At the RS-DDH level, chalcopyrite AgAlTe2 shows a calculated widest DOS gap near the Fermi level E_F of 2.011 eV and a calculated energy separation between the highest filled and lowest empty states of 2.011 eV. In experiments on AgAlTe2 (I-42d), the band gap is 2.35 eV (chalcopyrite).

At the r²SCAN level, Ba2FeTaO6 (P4/mmm) (remark: not the ground state) shows an average DOS within approximately ±0.4 eV of the Fermi level of 0.134 states/eV per atom, an electron spin polarization in an energy window around E_F of -61.65 % and a largest local spin magnetic moment μ_spin of 3.981 Bohr magnetons.

At the HSE06 level, Sc substituting for Mo (site 1 of 3) in Mo3SnS7Te (P3m1) (1 in 9) (remark: doubtful: it includes the strain energy of another functional's geometry) shows an energy of substitution of -0.81 eV.

According to HSE06, a (11-20)-oriented Ru3Ir surface (P-6m2) (thickness t = 8.1 Å) has a calculated energy gap of 0.00 eV.